Fe5C2 (C2/c) by DFT-r2SCAN => log moment slope with log volume 0.82, hydrostatic bulk modulus 222 GPa
orthorhombic Y7Au2Te2 (Imm2) by DFT-r2SCAN => log moment slope with log volume 1.10, hydrostatic bulk modulus 64.6 GPa
FeNiP (P4/nmm) by DFT-r2SCAN => log moment slope with log volume 3.16, hydrostatic bulk modulus 159 GPa
hexagonal Tb5Sb3 (P63/mcm) by r2SCAN+rVV10 (remark: 4f moments left out) => log moment slope with log volume 0.62, hydrostatic bulk modulus 73.7 GPa